1. Mo4CrMn3 [P4/mmm]: PET-OMat-S (machine-learned potential) enthalpy of formation 0.1 eV/atom
2. Sn5Ge6C [Pm]: PET-OMAD-S (machine-learned potential) enthalpy of formation 0.3 eV/atom
3. NbMnCdZnO6 [P1], ferromagnetically ordered: HSE06 (remark: doubtful: it includes the strain energy of another functional's geometry) enthalpy of formation -2.0 eV/atom
4. VZrPbSrO6 [F-43m]: TPSS (remark: doubtful: it includes the strain energy of another functional's geometry) enthalpy of formation -2.6 eV/atom